Formula & Space group & Method & Result \\
\hline
Cs2Zr(IO3)6 & R-3 & r²SCAN & occupation n_2p per O atom 4.9; occupied O 2p band center relative to the valence band maximum -2.14 eV \\
CaMgInSn & Pmmm, #47 & r²SCAN & bandwidth of hyperbolic dispersion 0.00 eV; mean imaginary dielectric constant ε₂ due to interband transitions at wavelengths of 800 to 2500 nm 41 \\
TlSbTeSe & R3m, #160 & HSE06 & calculated electronic band gap 0.30 eV \\
La$_3$Cu$_3$Ga & Cmcm, #63 & r²SCAN & real part of the dielectric function at 633 nm -8.5; absorptive part ε$_2$ of the complex permittivity for 633 nm light 19 \\
La$_2$AuZn & Fm$\bar{3}$m, #225 & r²SCAN & optical absorption per unit volume of a small spherical particle in water between 400 and 700 nm 26 μm²/μm³; optical absorption per unit volume of a small spherical particle in water between 700 and 1350 nm 6.1 μm²/μm³ \\
Cs$_2$CuScCl$_6$ & Fm$\bar{3}$m, #225 & r2SCAN+rVV10 & m$_e$* 7.80 m_0 \\
Sr$_2$Au$_4$Zn$_2$Ga & I4/mmm, #139 & r²SCAN & mean imaginary dielectric constant ε₂ due to interband transitions at wavelengths of 800 to 2500 nm 27 \\
ordered Cs$_{0.5}$Rb$_{0.25}$K$_{0.25}$I & P2/m, #10 & r2SCAN+rVV10 & average volume per atom 50.9 Å³/atom \\
PtGeO$_4$ & P2/m, #10 & HSE06 & calculated direct gap E$_g$^dir 1.41 eV; calculated SOC-corrected band gap 1.67 eV; calculated lowest direct energy gap with spin–orbit effects 1.67 eV \\
Y$_2$PtAu$_3$Al$_4$ & P$\bar{4}$m2, #115 & r²SCAN & minimum gold–aluminum bond distance d$_{min}$ 2.47 angstrom; minimum platinum–aluminum bond distance d$_{min}$ 2.52 angstrom; minimum yttrium–gold bond distance d$_{min}$ 3.27 angstrom \\
Y$_4$RhIn & C2/c, #15 & r²SCAN & Rh magnetic moment 0.06 Bohr magnetons \\
Sn4SiTe6 & Cc & r2SCAN+rVV10 & E$_{hull}$ 125 meV/atom; atomisation energy per atom 3.18 eV atom⁻¹; crystallographic density D$_x$ 5.32 g cm⁻³; E$_{form}$ (SOC) -0.107 eV atom⁻¹ \\